Simulation summary

| compound | symmetry | case | functional | remark | result |
|---|---|---|---|---|---|
| IrB | - | (100) film, about 8 Å thick, with Pt for the outermost Ir | TM | - | WF 5.09 eV |
| (10-10)-oriented ZrRhGa surface | P-62m, No. 189 | slab thickness = 12.5 Å | HSE12s | - | WF 4.02 eV |
| Pd2Au5Hg2 | C2/m, No. 12 | - | PET-OMAD-S (machine-learned potential) | - | E_f -0.07 eV atom⁻¹ |
| (010)-oriented V5Ir surface | Cmmm, No. 65 | slab thickness = 12.5 Å | LDA | doubtful: it includes the strain energy of another functional's geometry | surface energy 3.65 J m-2 |
| (11-20)-oriented NaGaSi surface | P63/mmc, No. 194 | slab thickness = 4.1 Å | r2SCAN | - | surface energy 0.85 J m-2 |
| V4Ni2P3 | Amm2, No. 38 | - | MS0 | - | near-Fermi-level density of states (DOS, window half-width ≈ 0.2 eV) 0.657 states/eV per atom |
| ordered GaTe0.5Se0.25S0.25 | - | neutral Ga vacancy (V_Ga) (site 6 of 8) in a sheet, relative to the pure elements, supercell of 32 atoms | PBEsol+D3 | doubtful: it includes the strain energy of another functional's geometry | defect formation energy 1.99 eV |
| (100)-oriented Ga8Al3 surface | C2/m, No. 12 | slab thickness = 8.5 Å | TM | doubtful: it includes the strain energy of another functional's geometry | surface energy 0.94 J m-2 |
| K2TeBr4I2 | C2/m | (001) surface, 6.4 Å film | PBEsol | - | surface energy 0.06 J m-2 |
| (11-20)-oriented Ru4RhNi surface | P3m1, No. 156 | slab thickness = 6.7 Å | HSE06 | - | WF 4.49 eV |
| (11-20)-oriented Ce2In surface | P63/mmc, No. 194 | slab thickness = 10.7 Å | SevenNet-l3i5 (machine-learned potential) | - | surface energy 0.28 J m-2 |
| (110)-oriented elpasolite-type Cs2NaAlF6 surface | - | slab thickness = 12.1 Å | r2SCAN | - | surface energy 0.42 J m-2 |